Simulation summary

| Formula | Space group | System | Functional | Formation energy [eV] |
|---|---|---|---|---|
| Pt2Pd9Cu | P4/mmm, No. 123 | neutral copper vacancy (VCu), 48-site supercell, all Δμ = 0 relative to the elemental phases | DFT (PBEsol) | 1.65 |